cyclo[CCHCHCHCH]* → CHCHCHCCH* on Ru(10-11) by optB88-vdW//rev-vdW-DF2 (remark: not checked against measurements) => reaction energy (each species adsorbed separately) -0.40 eV
ligand detachment step Al(N(CH$_{3}$)$_{2}$)2I(ad) → Al(N(CH$_{3}$)$_{2}$)I(ad) + N(CH$_{3}$)$_{2}$(ad) on the Al-terminated gamma-TiAl(110) slab by rev-vdW-DF2 (remark: this method puts whole depositions too far uphill) => reaction energy (each species adsorbed separately) 0.04 eV
OH-terminated a-WO$_{3}$ (4.1 OH/nm²) as a model for tungsten native oxide, reaction OH* + BuPO3H2 → O2P(OH)Bu* + H2O (BuPO3H2 = butylphosphonic acid), lateral cell area: 1.46 nm² by ωB97M-V//r2SCAN+rVV10 (remark: not checked against measurements; one patch of a glass that a learned potential made) => reaction energy (from the separated reactants to the separated products) -1.17 eV
reaction CH3C(CH2)CH2* → tmm* + H* on Si-terminated tetragonal WSi2(112), tmm: trimethylenemethane by r2SCAN+rVV10//rev-vdW-DF2 (remark: not checked against measurements) => reaction energy (each species adsorbed separately) -0.31 eV
SiCl$_{4}$* dissociation to SiCl$_{3}$* and Cl* on Mo/Si-terminated t-MoSi$_{2}$(110) by optB88-vdW//rev-vdW-DF2 (remark: not checked against measurements) => reaction energy (each species adsorbed separately) -0.45 eV
bare molybdenum(110), reaction MoCl5 → MoCl4* + Cl* at a full inhibitor layer of 3-hexyne (bound by hexyne → C6H9* + ½ H2; 3.3 per nm²), less one molecule per cell,, lateral cell area: 1.54 nm² by optB88-vdW//r2SCAN+rVV10 (remark: not checked against measurements; other bonds change too) => reaction energy (from the separated reactants to the adsorbed products) -4.83 eV
amorphous Ta$_{2}$O$_{5}$ surface bearing 4.7 OH groups per nm², reaction [C4H9S]* + HfCl4 → Cl* + [C4H9S]HfCl3 at a full inhibitor layer of butanethiol (bound by BuSH + OH* → C4H9S* + H2O; 3.1 per nm²), lateral cell area: 1.27 nm² by r2SCAN+rVV10 (remark: not checked against measurements; one patch of a glass that a learned potential made; the slab has a lower form) => reaction energy (from the separated reactants to the separated products) 0.78 eV
a-Si$_{3}$N$_{4}$ with an areal density of 4.3 per nm² for NH$_{2}$ and 4.3 per nm² for NH, reaction pyrrole → NC4H4* + H* (by N-H scission, opening one of the surface's Si-N bonds), lateral cell area: 1.16 nm² by HSE06-D3(BJ)//r2SCAN+rVV10 (remark: not checked against measurements; its edge-sharing tetrahedra may be unusually reactive; one patch of a glass that a learned potential made; the slab has a lower form) => reaction energy (from the separated reactants to the adsorbed products, with the surface annealed) -0.72 eV
bare Cu(111), reaction Ru(dmbd)(CO)3 → Ru(dmbd)(CO)2* + CO* (Ru(dmbd)(CO)3 = tricarbonyl(2,3-dimethylbutadiene)ruthenium) at a full inhibitor layer of pyridine (bound by pyridine → C5H4N* + ½ H2; 4.7 per nm²), less one molecule per cell,, 1.48 nm² cell by rev-vdW-DF2//r2SCAN+rVV10 (remark: not checked against measurements) => reaction energy (from the separated reactants to the adsorbed products) -0.09 eV
SiHI$_{2}$_ad → SiI$_{2}$_ad + H_ad on δ-Ni$_{2}$Si (100) (Ni-terminated, axes b < a < c) by RPBE//rev-vdW-DF2 (remark: not checked against measurements; a bond is so stretched that an adsorbate may be little more than its pieces) => reaction energy (each species adsorbed separately) 0.16 eV
α-cristobalite SiO$_{2}$(101) surface with 4.9 single silanol groups/nm², reaction O-SiHMe2* + H → O-SiHMe(CH2)* + H2 (hydrogen abstraction by a radical; following O-H* + SiH2Me2 → O-SiHMe2* + H2; the grafted Si is bonded to one O of the surface), periodic cell with a 1.63 nm² cross section by r2SCAN+rVV10 (remark: not checked against measurements) => reaction energy (from the separated reactants to the separated products) -0.15 eV, reaction energy (from the separated reactants to the adsorbed products, before desorption) -0.17 eV, desorption energy of the gaseous product 0.02 eV
dissociation of adsorbed TaBr into adsorbed Ta and Br on Si-terminated TaSi$_{2}$(10-12) by rev-vdW-DF2 (remark: this method puts whole depositions too far uphill) => reaction energy (each species adsorbed separately) 1.18 eV